[DFT-HSE06] LiCu4Mg9BeAl5Te20 [P1]: calculated band gap with spin-orbit coupling = 2.45 eV
[DFT-HSE06] Cu4Hf7S16 [R-3m]: calculated band gap with spin-orbit coupling = 0.92 eV
[r²SCANh] AgIn7O24Y8 [P-1]: calculated band gap with spin-orbit coupling = 1.53 eV, energy above competing phases = 64 meV/atom
[DFT-HSE06] BaGd2Lu2NO7Rb3 [Cm]: calculated band gap with spin-orbit coupling = 2.72 eV
[DFT-HSE06] Ga23Si2As12P11 [P3m1]: calculated band gap with spin-orbit coupling = 0.61 eV, energy above competing phases = 41 meV/atom
[DFT-HSE06] O48Sn15TeTi8 [Cm]: calculated band gap with spin-orbit coupling = 2.16 eV, density = 6.11 g/cm³, energy above competing phases = 58 meV/atom
[DFT-HSE06] Li17In21O40 [Cm]: calculated band gap with spin-orbit coupling = 3.15 eV
[DFT-HSE06] Ga24In7IrO48 [P1]: calculated band gap with spin-orbit coupling = 1.63 eV, density = 6.30 g/cm³, energy above competing phases = 15 meV/atom